Simulation summary

Pt2Ni3 in I4/mmm, on the lattice of Pt2Ag3 by SevenNet-0 (machine-learned potential) => Voigt–Reuss–Hill shear modulus 14.34 GPa, aggregate Young's modulus Y (VRH) 39.84 GPa, second-order elastic constant C11 136.7 GPa, second-order elastic constant C12 10.24 GPa, second-order elastic constant C13 42.96 GPa, second-order elastic constant C33 79.72 GPa
Lu2S2Te in #164 by PET-OMat-S (machine-learned potential) => Voigt–Reuss–Hill shear modulus 21.89 GPa, aggregate Young's modulus Y (VRH) 59.20 GPa, second-order elastic constant C11 93.21 GPa, second-order elastic constant C12 58.68 GPa, second-order elastic constant C13 51.91 GPa, second-order elastic constant C33 89.50 GPa
VBiF6 in #225 by PET-OMat-S (machine-learned potential) => Voigt–Reuss–Hill shear modulus 30.69 GPa, aggregate Young's modulus Y (VRH) 81.76 GPa, second-order elastic constant C11 206.9 GPa, second-order elastic constant C12 18.26 GPa, second-order elastic constant C44 11.02 GPa, Poisson's ratio (Hill) 0.332
Pb6Se5Te in #164 by PET-OMAD-S (machine-learned potential) => Voigt–Reuss–Hill shear modulus 21.70 GPa, aggregate Young's modulus Y (VRH) 56.30 GPa, second-order elastic constant C11 75.37 GPa, second-order elastic constant C12 24.55 GPa, second-order elastic constant C13 39.51 GPa, second-order elastic constant C33 58.75 GPa
Ag4Sn in C2/m by MACE-MPA-0 (machine-learned potential) (remark: doubtful) => Voigt–Reuss–Hill shear modulus 18.15 GPa, aggregate Young's modulus Y (VRH) 50.05 GPa, second-order elastic constant C11 88.14 GPa, second-order elastic constant C12 55.56 GPa, second-order elastic constant C13 62.30 GPa, second-order elastic constant C33 82.78 GPa
NiFeAg2Co6 in #38 by EAM (force field) => Voigt–Reuss–Hill shear modulus 44.85 GPa, aggregate Young's modulus Y (VRH) 122.4 GPa, Poisson's ratio (Hill) 0.364, speed of sound (longitudinal, polycrystalline) 4.806 km s⁻¹, vt (polycrystal) 2.220 km s⁻¹, Debye temperature from elastic constants 321.0 K
BaSrCdLaTe4 in P2/m by PET-OMat-S (machine-learned potential) => Voigt–Reuss–Hill shear modulus 14.44 GPa, aggregate Young's modulus Y (VRH) 37.58 GPa, Poisson's ratio (Hill) 0.301, speed of sound (longitudinal, polycrystalline) 3.027 km s⁻¹, vt (polycrystal) 1.615 km s⁻¹, Debye temperature from elastic constants 161.2 K
Be2Si2P3Sb in #5, on the lattice of Be2Si2P3As by DFT-PBEsol => Voigt–Reuss–Hill shear modulus 64.11 GPa, aggregate Young's modulus Y (VRH) 161.1 GPa, Poisson's ratio (Hill) 0.256, speed of sound (longitudinal, polycrystalline) 7.474 km s⁻¹, vt (polycrystal) 4.278 km s⁻¹